DFT results

At the PBEsol level, Ta2NbW5 (P-4m2) shows a volume of 16.3 Å³ per atom.
According to PBEsol, ordered Ga0.2Al0.8P0.4As0.6 (I-4m2) has a volume of 21.8 Å³ per atom.
According to BEEF-vdW, O6PbSSr (P312) has a calculated smallest direct gap of 1.423 eV.
According to sX-LDA, AsMg4P2Rb (P4/mmm) has a volume of 23.5 Å³ per atom.
At the r²SCAN+SOC level, ordered Zr0.75Ti1.25N (Imm2) shows a formation energy of -1.39 eV per atom.
According to HSE06, GaMn (P2_13) has a density of states within about 0.2 eV of the Fermi level of 0.499 states/eV per atom, a spin polarisation near the Fermi level of -64.27 % and a largest spin moment on one atom of 4.189 μB.
According to HSE06, ScTi (P-6m2) (3/3 superlattice) has a calculated band gap of 0.00 eV.
According to PET-OMat-S (machine-learned potential), monoclinic wolframite-type CuO4W (under biaxial strain of +3% in the (010) plane) (remark: not the ground state) has an energy relative to the unstrained cell of 11.06 meV/atom and a mean in-plane stress, positive in tension of 4.957 GPa.
At the PBEsol level, ordered CuAl0.5In0.5Se2 (I-4) (remark: without LO-TO splitting) shows a highest zone-center phonon frequency of 338 cm⁻¹.
At the r2SCAN level, Al2BiP (I-42d) (under uniaxial strain of +1.5% in the [001] direction) shows an energy relative to the unstrained cell of 1.189 meV/atom and a uniaxial stress, positive in tension of 1.013 GPa.
According to GW (G₀W₀@PBEsol), dehydroxylated pyrophyllite (Al2O11Si4) (P-1) has a calculated smallest direct gap of 7.212 eV.
According to PET-OMat-S (machine-learned potential), ordered Sr0.75Ca0.25AuP (C2/m) has a transverse speed of sound in a polycrystal of 2.144 km/s and an elastic Debye temperature of 249.9 K.